Q: What does r²SCAN give for Cu2MgO4 [Fd-3m] (bands: r2scan)?
A: The frontier d-electron bandwidth W is 1.36 eV, the dominant hopping parameter t for the frontier d bands is 0.110 eV and the variation in orbital energy among the frontier d orbitals is 0.00 eV.